First-principles data

With DD-PBE0 on HSE06 geometries, we obtain for B on Hf's site in monoclinic HfO2 (P21/c) (charge 0, spin 1/2, about C1 symmetry, nucleus: Hf with 7 O at 2.03 to 2.23 Å, 2.23 Å from the atom with the most spin) (remark: the isotropic part lacks core polarization) an isotropic component of the ¹⁷⁷Hf hyperfine tensor of -10.5 MHz and a dipolar ¹⁷⁷Hf hyperfine coupling constant T (A∥ = a_iso + 2T) of -0.69 MHz.